Computed values

amorphous gallium zinc oxide with an atomic Ga:Zn ratio of 2:1, O atom (bonded to 1 Ga and 2 Zn; 3.15 Å from the defect) at an O vacancy (charge +2; the missing O was bonded to 2 Ga and 1 Zn; nearest metals Zn at 2.6 Å, Zn at 3.0 Å, Ga at 3.1 Å, Ga at 3.2 Å and Ga at 3.6 Å) by LAK on r2SCAN geometries (remark: such values missed their lab check; a learned potential made the glass) → ¹⁷O quadrupolar coupling constant C_Q 5.42 MHz
amorphous gallium zinc oxide with an atomic Ga:Zn ratio of 1:2, Zn atom (bonded to 3 O at 1.85 to 1.92 Å), melt-quench model no. 5, without defects by HSE06 on r2SCAN geometries (remark: such values missed their lab check; a learned potential made the glass) → ⁶⁷Zn C_Q 57.6 MHz
Ta(NtBu)(NEt2)3 adsorbed on fluorinated bixbyite In2O3(111), with 3.4 bridging F per nm², molecularly adsorbed at 0.56 per nm² by r2SCAN+rVV10 (remark: a bond of the surface opens) → surface deformation energy 2.78 eV, adsorbate strain energy (distortion/interaction analysis) 2.26 eV, E_int between the deformed adsorbate and surface -6.86 eV, non-local van der Waals contribution to the adsorption energy -1.38 eV
a-In–Ga–Zn–O with cation ratio In:Ga:Zn = 5:1:3, O atom (bonded to 1 In and 3 Zn; to 2 In and 2 Zn without the defect; 2.72 Å from the defect) at interstitial H (charge -1; as H on metal; nearest metals In at 1.8 Å, In at 1.9 Å, Zn at 2.8 Å, Ga at 2.9 Å and Zn at 3.2 Å) by LAK on r2SCAN geometries (remark: such values missed their lab check; a learned potential made the glass; usually not the lowest form at this charge) → ¹⁷O quadrupolar coupling constant C_Q 2.38 MHz